compound & symmetry & system & method & average nearest-neighbor outward relaxation at the defect site [angstrom] & largest host-atom relaxation distance [angstrom] \\
\hline
Li2S & Pnma & neutral Li vacancy (3-fold site), 48-atom cell & r²SCAN & 0.134 & 0.185 \\
MgPt2In & I4/mmm & neutral Pt-on-Mg antisite defect (Pt_{Mg}), simulation box of 32 atoms & r²SCAN & -0.003 & 0.084 \\
Hf4ZnGaN2 & P-6m2 & neutral Hf vacancy (V_{Hf}) (site 2 of 2), simulation box of 32 atoms & r²SCAN & 0.120 & 0.128 \\
MgAg6Al & P4/mmm & neutral Mg-on-Al antisite, 32-atom cell & r²SCAN & 0.031 & 0.040 \\
In4AlAs4Sb & I-4m2 & neutral Al-on-As antisite defect (Al_{As}) (next to 4 In), simulation box of 30 atoms & r²SCAN & 0.004 & 0.078 \\
Lu4Ru7Ge6 & Im-3m & neutral Ru-on-Lu antisite defect (Ru_{Lu}), simulation box of 34 atoms & r²SCAN & -0.095 & 0.166 \\
PtNi5GeSi5 & Pm & neutral Ni vacancy (V_{Ni}) (site 3 of 5), simulation box of 24 atoms & r²SCAN & -0.043 & 0.152 \\
Ga2PSb & P1 & neutral P-on-Ga antisite defect (P_{Ga}) (site 5 of 6), simulation box of 24 atoms & r²SCAN & 0.016 & 0.111 \\